[r²SCAN] LaScB2O6 in R-3: computed widest gap near the Fermi level = 5.242 eV, computed gap between filled and empty levels = 5.242 eV
[HSE06] AuIn8 in I4/mmm, (100) surface, 19.6 Å film: density of states within about 0.2 eV of the Fermi level = 0.337 states/eV per atom
[BEEF-vdW] Ga3S4 in C2/m: density of states within about 0.4 eV of the Fermi level = 0.187 states/eV per atom
[PBEsol] Sc2Ti2CBi2 in I4/mmm, (001) slab, 7.4-Å-thick slab: density of states within about 0.2 eV of the Fermi level = 0.778 states/eV per atom
[LDA] ordered PbS0.25Se0.75 in C2/m (remark: without LO-TO splitting): highest zone-center phonon = 185 cm⁻¹
[r²SCAN] AgGaAl5 in P4/mmm: density of states within about 0.4 eV of the Fermi level = 0.359 states/eV per atom
[HSE06] Cs2InBiI6 in R-3, (10-10) slab, 5.1-Å-thick slab: surface energy = 0.11 J/m²
[HSE06] ZrRhSb in F-43m, lead substituting for antimony (Pb_Sb), doped with 25% lead (remark: doubtful): net spin moment of the cell = 0.250 μB, largest spin moment on one atom = 0.027 μB